orthorhombic GeS (space group Pnma); TASK; calculated TASK band gap indirectness (E_dir − E_g): 0.00 eV
Be2SiP2Se (space group I-4m2, #119); TASK; calculated TASK band gap indirectness (E_dir − E_g): 0.14 eV